Calculated properties

When the thallium yttrium cobalt oxide TlYCo2O6 in P2_1/m is calculated with r2SCAN+U, the mass density is 8.18 g/cm3.

When Mn2PCl in P-6m2 is calculated with r2SCAN+rVV10, the max. atomic moment is 4.02 μB, the net magnetization is 0.00 T and the energy gain of the FM state over the most stable alternative spin configuration is -222.3 meV per magnetic atom.

When the lithium nickel rhodium oxide Li3Ni2RhO6 in C2 is calculated with r2SCAN+U, the volume is 9 Å^3/atom.

When K2HfI6 in Fm-3m is calculated with r2SCAN+rVV10, the mass density is 4.55 g/cm3, the ΔE vs. competing phases is 39 meV/atom and the crystal binding energy relative to isolated atoms is 3.24 eV per atom.

We ran DFT (PBE) on KGdGeSe4 in P2_1 and found that its calculated min. direct gap is 1.25 eV.

When MgMn(CO3)2 in R-3 is calculated with r2SCAN+U, the max. atomic moment is 4.32 μB, the net magnetization is 0.00 T and the energy gain of the FM state over the most stable alternative spin configuration is -1 meV per magnetic atom.

We ran DFT (r2SCAN) on NH4NiF3 in I4/mcm and found that its max. atomic moment is 1.69 μB, its net magnetization is 0.00 T and its energy gain of the FM state over the most stable alternative spin configuration is -102 meV per magnetic atom.

When lead(II) oxalate (PbC2O4) in P-1 is calculated with r2SCAN+rVV10, the mass density is 5.47 g/cm3, the ΔE vs. competing phases is 70 meV/atom and the crystal binding energy relative to isolated atoms is 5.59 eV per atom.

When the potassium nickel oxide KNiO2 in C2/m is calculated with r2SCAN+U, the mass density is 4.57 g/cm3.

When the cesium silver cerium bromide Cs2AgCeBr6 in Fm-3m is calculated with DFT (r2SCAN), the calculated E_g is 1.1 eV.

When Rb2AgFeCl6 in P-3m1 is calculated with r2SCAN+U+rVV10, the mass density is 3.39 g/cm3 and the ΔE vs. competing phases is 33 meV/atom.

We ran r2SCAN+rVV10 on caesium hexachloroplumbate(IV) (Cs2PbCl6) in Fm-3m and found that its mass density is 4.09 g/cm3, its ΔE vs. competing phases is -67 meV/atom and its crystal binding energy relative to isolated atoms is 3.08 eV per atom.

We ran DFT (r2SCAN) on intermetallic SrRh2 in Fd-3m and found that its shear modulus is 41 GPa and its elastic modulus is 110 GPa.

We ran DFT (r2SCAN) on the magnesium cobalt selenide MgCoSe2 in P-4m2 and found that its total magnetic moment per atom is 0.0 μ_B/atom.

We ran DFT (PBE) on Ni3Ti-type TiPt3 and found that its ΔE_f is -0.9 eV per atom.

When intermetallic Mn2CuBe in P4/nmm is calculated with r2SCAN+rVV10, the total magnetic moment per atom is 0.0 μ_B/atom.

We ran DFT (r2SCAN) on gadolinium diboride (GdB2) in C2/m and found that its total magnetic moment per atom is 0.0 μ_B/atom.

When intermetallic Y2Au5In3 in R-3m is calculated with DFT (r2SCAN), the compression modulus is 96 GPa.

When the niobium manganese germanide NbMn6Ge6 in P6/mmm is calculated with DFT (r2SCAN), the mass density is 7.88 g/cm3, the ΔE vs. competing phases is 30 meV/atom, the crystal binding energy relative to isolated atoms is 3.96 eV per atom and the electronic density of states at the Fermi level N(E_F) is 0.24 per eV per atom.

When the nickel palladium oxide NiPdO2 in R-3m is calculated with DFT (PBE), the ΔE_f is -0.7 eV per atom.

When wurtzite-stannite Cu2CdSiSe4 is calculated with hybrid DFT (HSE06), the ΔE_f is -0.5 eV per atom.

We ran DFT (r2SCAN) on the calcium beryllium zirconium nitride Ca2Be2ZrN4 in R-3m and found that its ΔE_f is -1.4 eV per atom.

We ran DFT (r2SCAN) on Zn3Se3·8H2O in P2_1 and found that its volume is 11 Å^3/atom.

When RbTl3Te4 in C2/m is calculated with DFT (PBEsol), the total magnetic moment per atom is 0.0 μ_B/atom.